First-principles data

## intermediate in the aqueous cleavage of the Ge-Si bond of GeH(SiH3)(OH)-SiH3 (a cluster model of SiGe) by OH⁻ with N(CH3)4⁺, 3 further explicit waters, etchant at 1 mol/L, its parts already together, direct path with no adduct; at this point: with the bond broken and a new group on the center
B3LYP-D4/C-PCM results
Ge–Si(leaving group) distance: 4.289 Å

## monoclinic HfO2 [P21/c], In on Hf's site next to Ta on Hf's site, charge +1, spin 1/2, about C1 symmetry, nucleus: O with 1 Ta at 2.03 Å, 1 Hf at 2.04 Å and 1 In at 2.11 Å, 2.81 Å from the atom with the most spin
HSE06 results
isotropic part of the ¹⁷O hyperfine tensor: -2.95 MHz
¹⁷O dipolar hyperfine coupling T (A∥ = a_iso + 2T): -3.04 MHz
nuclear quadrupole coupling constant of ¹⁷O: 1.71 MHz
nuclear quadrupole coupling asymmetry η: 0.86
net spin within the atom's Voronoi cell: 0.015 electrons
local p-channel spin population (PAW-sphere projection): 0.014 electrons

## ZB GaAs, (Si_As + Zn_Ga) complex, charge -1, spin 1/2, about C3v symmetry
DD-PBE0 on HSE06 geometries results
combined contribution of all arsenic atoms to the net spin magnetisation: 0.42 electrons
combined contribution of all gallium atoms to the net spin magnetisation: 0.14 electrons
combined contribution of all silicon atoms to the net spin magnetisation: 0.32 electrons
combined contribution of all zinc atoms to the net spin magnetisation: 0.12 electrons

## alpha-GaN, (Ge_Ga + F_i) complex, charge +1, spin 1/2, about C1 symmetry, nucleus: Ga with 4 N at 1.95 to 1.97 Å, 2.65 Å from the atom with the most spin
r²SCAN on HSE06 geometries results
remark: this charge is never the stable one
⁶⁹Ga quadrupole coupling constant: -3.11 MHz
net spin within the atom's Voronoi cell: -0.002 electrons

## trigonal W2C [P-31m, #162], Ta diffusing by the vacancy mechanism, on W's site, paired with a vacancy of W
r2SCAN results
Bader charge of Ta in the lowest-energy configuration: 1.40 e
Ta magnetic moment in the lowest-energy configuration: 0 Bohr magnetons
ground-state relaxation volume: -2.2 Å3
minimum Ta-C distance in the ground state: 2.13 Å

## 3-layer stack of MoSi2N4 in AbBcBbA BaAcAaB AbBcBbA stacking, sites lettered from the bottom, anions in capitals
optB86b-vdW results
remark: not checked against measurements; this method probably binds layers somewhat too strongly
interlayer binding energy per unit area per interface: 29.38 meV/Å²

## monoclinic ZrO2 [P21/c, #14], (Si_Zr + V_O) complex, charge 0, on the O site with 3 Zr at 2.05 to 2.16 Å
r2SCAN results
Bader charge of one O atom 4.0 Å from the defect center: -1.36 e
Bader charge of one O atom 5.2 Å from the defect center: -1.34 e

## O vacancy plus N close to the interface between monoclinic-phase HfO2(001) and amorphous SiO2, 2.5 Å into the monoclinic HfO2 from interface 1
r2SCAN results
remark: one site in one model; the same calculation in HSE06 missed its lab check
(+2/-1) charge transition level above the VBM of monoclinic HfO2: 0.96 eV

## MgZn3Se4 [P-43m], W on Zn's site, an ordered alloy
HSE06 results
no-phonon line energy for electron trapping by the defect in charge state +2: 1.39 eV
relaxation energy E_rel (electron capture, initial charge +2): 0.40 eV
mean phonon energy ħω for electron capture at q = +2: 24 meV
Huang–Rhys factor S (lower bound, electron capture, q = +2): 16.4
classical barrier for electron capture by multiphonon emission at a center of charge +2: 0.62 eV
luminescence band maximum for radiative capture of an electron by the defect with charge +2: 0.99 eV

## rock-salt TaC [Fm-3m, #225], Cu_Ta defect
RPBE results
remark: not checked against measurements
algebraically smallest eigenvalue of P_ij, the elastic dipole tensor (positive if the crystal expands): -0.8 eV
median of the three elastic dipole tensor eigenvalues (positive when the crystal tends to expand): -0.8 eV
largest principal value of the elastic dipole tensor (positive for lattice expansion): 0.1 eV

## CH3C(CH2)NH2* → CH2C(CH2)NH2* + H* step on the (001) face of Al/Cu-terminated η2-CuAl, indexed with b < c < a
optB88-vdW//rev-vdW-DF2 results
remark: not checked against measurements
ΔE_r (each adsorbed species calculated separately): 0.26 eV

## cubic InAl3As4 [P-43m, #215], W_In defect, an ordered alloy
r²SCAN with HSE06 band edges results
zero-phonon transition energy for hole capture by the q = 0 defect: 1.38 eV
Franck–Condon shift for hole capture at charge 0: 0.18 eV
average phonon energy for hole capture in charge state 0: 29 meV
HR factor S, lower limit (h⁺ capture, charge state 0): 6.2
classical NMP hole-capture barrier (initial charge state 0): 2.02 eV
full width at half maximum of the emission band at 300 K for hole capture at charge 0: 0.24 eV